Computed values

rhombohedral AlIn2Sc2N5 (#160) was studied in PET-OMAD-S (machine-learned potential), where its bulk modulus equals 192 GPa.

GeSb2Se4 (I-4m2) was studied in SevenNet-0 (machine-learned potential) (remark: without LO-TO splitting), where its highest zone-center phonon frequency equals 130 cm-1.